crystal	space group	method	remark	result
Cd₉O₂S₇	P2₁	r2SCAN+rVV10	-	V/N 22.7 Å3/atom
Pnnm CaCl2(110) on P21/c As2Se3(010), fit 2	-	r2SCAN+rVV10 with HSE06 band edges	-	barrier height for holes going from the film to the substrate -2.84 eV; barrier height for electrons going from the substrate to the film 2.24 eV
SiC(110) (F-43m) with a perovskite YCrO₃(100) overlayer	-	r2SCAN+rVV10	-	work of separation 3.54 J/m2; shortest interfacial contact distance 1.67 Å; interface dipole potential -1.91 eV
ordered Hg₀.₈₇₅Cd₀.₁₂₅Ga₂O₄	P-43m	r2SCAN+rVV10	-	compression modulus 182 GPa
rhombohedral CuGaO₂(01-12) with a fcc Al(100) overlayer	-	r2SCAN+rVV10 with HSE06 band edges	this method failed a lab check: a barrier's change between two metals on one substrate	Schottky barrier height for electrons 0.608 eV; Schottky barrier height for holes 1.83 eV
Zr₄W₂GaB₁₀	P-6m2	DFT-r2SCAN	-	compression modulus 242 GPa
tetragonal NiF₂(100)/tetragonal MnF₂(101) interface	-	r2SCAN+rVV10 with HSE06 band edges	-	barrier height for holes going from the film to the substrate -1.38 eV; barrier height for electrons going from the substrate to the film -0.207 eV
Ge/Zn₀.₅Mg₀.₅S₀.₅Se₀.₅ interface, strained to GaAs (110)	-	HSE06 + spin-orbit coupling	this method failed a lab check: barrier for electrons	barrier height for electrons going from the first layer to the second layer 0.221 eV
fcc Cu(111) with a hexagonal WC(11-20) overlayer, lattice match 2	-	r2SCAN+rVV10	-	work of separation 3.53 J/m2; shortest interfacial contact distance 1.98 Å; contact potential difference -0.265 eV
TiO₂(101) (I4₁/amd) with a fcc Al(100) overlayer	-	r2SCAN+rVV10	-	shortest interfacial contact distance 1.78 Å; interface dipole potential -0.754 eV
cubic InP(110)/orthorhombic BaPdS₂(110) interface	-	r2SCAN+rVV10 with HSE06 band edges	-	barrier height for holes going from the film to the substrate 0.178 eV; barrier height for electrons going from the substrate to the film 0.358 eV
Si(001) covered by Lu₃Si₅	-	DFT-r2SCAN	-	specific interfacial energy 0.831 J/m2